SevenNet-l3i5 (machine-learned potential) predicts that Co_{Pd} in pyrite PdSe₂ (1 out of 8) has an energy of substitution of 0.05 eV.

PBEsol+D3(BJ) gives the (010) surface plane of InAl₂As₃ (Imm2, orthorhombic) (18.7 Å thin film) a calculated band gap of 0.78 eV.

SevenNet-l3i5+D3(BJ) (machine-learned potential) predicts that V_{Mg}[0] in InGaMgO₄ (R3m, rhombohedral) (28-atom supercell, referenced to the pure elements) has an E_f of 8.80 eV.

DFT (PBEsol) predicts that the (110) surface plane of PtNiAl₂ (P4/mmm, tetragonal) (4.2 Å thin film) has a mean nearest-neighbor separation of 2.481 Å, a slab thickness between the outermost nuclei of 2.140 Å and a minimum distance between any two atoms of 2.445 Å.

optB88-vdW predicts that I_{Te} (next to 6 Ge) in Ge₂SbAuTe₅ (P3m1, trigonal) (1 out of 20) (remark: doubtful: it includes the strain energy of another functional's geometry) has an energy of substitution of -0.73 eV.

PBE+D3(BJ) gives Ga₂TeSe (R3m, rhombohedral) an enthalpy of formation of -0.41 eV/atom.

DFT (PBE) predicts that InGaAl₂N₄ (Cm, monoclinic) (remark: doubtful: it includes the strain energy of another functional's geometry) has an enthalpy of formation of -0.71 eV/atom.

DFT (PBE) gives the (11-20) surface plane of In₂CO (P3m1, trigonal) (7.4 Å thin film) (remark: doubtful: the gap is so narrow that the bands may be crossed or inverted) a calculated band gap of 0.03 eV.